Calculated properties

MACE-MPA-0 (machine-learned potential) run on potassium barium bismuth oxide KBa2BiO5 (space group Immm, #71) finished: heat of formation = -1.99 eV atom⁻¹
SCAN run on gallium aluminum antimonide Ga4Al3Sb7 (space group P1, #1), neutral vacancy on the aluminum sublattice (V_Al) (site 1 of 2), 28-atom cell, chemical potentials of the pure elements (remark: doubtful: it includes the strain energy of another functional's geometry) finished: ΔEf = 2.63 eV
HSEsol run on SrYAu2Zn2 intermetallic (space group P-3m1, #164), (11-20) slab, 4.5-Å-thick slab finished: E_vac − EF = 3.60 eV
DFT-LDA run on Ag5In2Sn intermetallic (space group Pmmm, #47), neutral vacancy on the silver sublattice (V_Ag) (site 3 of 4), 32-atom cell, chemical potentials of the pure elements (remark: doubtful: it includes the strain energy of another functional's geometry) finished: ΔEf = 0.57 eV
r2SCAN meta-GGA run on WFr2OCl5 (space group I4mm, #107), oxygen-site fluorine (F_O), on 1 of 4 sublattice sites finished: substitution energy = 0.21 eV
DD-r2SCANH run on magnesium cadmium zinc telluride MgCd4Zn2Te7 (space group Imm2, #44), zinc-site mercury (Hg_Zn) (site 1 of 2), on 1 of 4 sublattice sites finished: theoretical maximum bandgap in the neighbourhood of the Fermi energy = 1.802 eV, theoretical occupied-unoccupied gap = 1.802 eV
DFT (PBEsol) run on HfTa5W6 intermetallic (space group Immm, #71), (001) slab, 13.7-Å-thick slab finished: electronic DOS in a window of about ±0.2 eV centered on the Fermi energy = 0.925 states/eV per atom
rev-vdW-DF2 run on RuRh5Al6 intermetallic (space group Immm, #71), aluminum-site tin (Sn_Al) (next to 6 Rh and 2 Ru), on 1 of 12 sublattice sites (remark: doubtful) finished: electronic DOS in a window of about ±0.4 eV centered on the Fermi energy = 0.276 states/eV per atom
vdW-DF-cx run on Pb6SeTe5 (space group Pmmm, #47), neutral vacancy on the tellurium sublattice (V_Te) (site 3 of 3), 24-atom cell, chemical potentials of the pure elements (remark: doubtful: it includes the strain energy of another functional's geometry) finished: ΔEf = 2.35 eV
r2SCAN meta-GGA run on Hf4Cu2YLaN8 (space group Amm2, #38) finished: directional harmonic mean hole mass ⟨1/mh*⟩⁻¹ = 0.606 m₀, GH = 123.8 GPa, VRH-averaged elastic modulus E = 310.0 GPa, ΔE_mix vs. Cmcm LaCuHf2N4 and Cmcm YCuHf2N4 = 3.704 meV per atom, VRH Poisson's ratio = 0.252, longitudinal acoustic velocity (polycrystalline average) = 6.130 km/s
r2SCAN meta-GGA run on TaPtAl intermetallic (space group F-43m, #216), neutral vacancy on the aluminum sublattice (V_Al), 24-atom simulation cell finished: theoretical occupied-unoccupied gap = 0.000 eV
r2SCAN meta-GGA run on La3Ni intermetallic (space group Pnma, #62) finished: electronic DOS in a window of about ±0.4 eV centered on the Fermi energy = 1.148 states/eV per atom
HSE06 hybrid DFT run on ordered AlP0.5As0.5 (space group R-3m, #166), neutral vacancy on the arsenic sublattice (V_As), 32-atom simulation cell finished: electronic DOS in a window of about ±0.4 eV centered on the Fermi energy = 0.173 states/eV per atom
DFT-LDA run on ordered In0.5Al0.5As0.5Sb0.5 (space group P3m1, #156) finished: theoretical E_gap = 0.00 eV
DFT (PBEsol) run on Y4Ru3In intermetallic (space group P4/mmm, #123), indium-site gallium (Ga_In), on 1 of 4 sublattice sites finished: substitution energy = -0.38 eV
HSE06 hybrid DFT run on strontium titanium antimonide SrTiSb2 (space group R-3m, #166), (11-20) slab, 4.1-Å-thick slab (remark: doubtful: this k-mesh is coarse for a metal) finished: conduction band minimum below the vacuum level = 3.13 eV
HSE06+D3 run on Mo2WSSe5 (space group Cm, #8) finished: theoretical Eg (direct) = 2.074 eV
HSE06 hybrid DFT run on TlPbBr3 (space group Cmcm), (110) surface, 12.4 Å film finished: theoretical Eg (direct) = 3.610 eV
r2SCAN meta-GGA run on Ge11Si (space group Pm, #6) finished: lattice parameter along the a axis = 6.915 angstrom, b = 4.001 angstrom, c-axis length = 9.782 angstrom
r2SCAN meta-GGA run on CaSc2Pd2 intermetallic (space group P4/mbm, #127), neutral vacancy on the calcium sublattice (V_Ca), 30-atom cell, chemical potentials of the pure elements finished: ΔEf = 1.00 eV
DFT-LDA run on strontium tin oxide SrSnO3 (space group P21/m, #11), neutral vacancy on the strontium sublattice (V_Sr), 30-atom simulation cell finished: total spin moment ms of the cell = 2 μ_B, maximum spin magnetic moment on a single atom = 0.409 μ_B
r2SCAN meta-GGA run on ordered AgCl0.5I0.5 (space group I-42d, #122) finished: directional harmonic mean hole mass ⟨1/mh*⟩⁻¹ = 0.675 m₀, GH = 3.11 GPa, VRH-averaged elastic modulus E = 9.02 GPa, second-order elastic constant C11 = 31.90 GPa, second-order elastic constant C12 = 29.97 GPa, second-order elastic constant C13 = 31.90 GPa
r2SCAN meta-GGA run on Pd7Al3 intermetallic (space group C2/m, #12), (110) slab, 7.7-Å-thick slab finished: theoretical E_gap = 0.00 eV
PET-OMat-S (machine-learned potential) run on Sc8MnFeCu6 intermetallic (space group Fmmm, #69) finished: K0 = 80 GPa
PBEsol+DMFT run on HfRuSi (space group Pnma) finished: maximum long-time d-shell magnetic moment in the paramagnetic phase = 0.000 μ_B, max. d-shell μ_inst = 1.460 μ_B, quasiparticle mass enhancement = 1.057
PET-MAD-S 1.6+D3(BJ) (machine-learned potential) run on ordered Sr0.5Ca0.5InAlTe4 (space group P422, #89) finished: volume = 33.6 Å³/atom
DFT (PBEsol) run on BaRhAl6 intermetallic (space group P4/mmm, #123), neutral vacancy on the aluminum sublattice (V_Al) (next to 3 Al and 2 Rh), 32-atom cell, chemical potentials of the pure elements (remark: doubtful) finished: ΔEf = 2.44 eV
r2SCAN meta-GGA run on Cs2YbCl4 (space group I4/mmm) finished: heat of formation = -2.47 eV atom⁻¹
MACE-MPA-0 (machine-learned potential) run on InGaAlAs3 (space group C2), neutral Al vacancy (site 2 of 2), 36-atom cell, from the pure elements finished: ΔEf = 2.50 eV
TM run on CoIrSb2O8 (space group P-1) finished: electronic DOS in a window of about ±0.4 eV centered on the Fermi energy = 0.450 states/eV per atom
DFT (PBEsol) run on Al3Ga2BAs6 (space group Pm, #6) finished: theoretical maximum bandgap in the neighbourhood of the Fermi energy = 0.473 eV, theoretical occupied-unoccupied gap = 0.473 eV
DFT (PBEsol) run on ScPt4Al3 (space group R-3m), (11-20) surface, 6.4 Å film finished: surface formation energy = 1.57 J m-2